[vdW-DF2] C2H5OH* on an otherwise adsorbate-free W(110) facet, molecular adsorption, coverage 0.88 nm⁻²: shortest bond from adsorbate O to surface W = 2.31 Å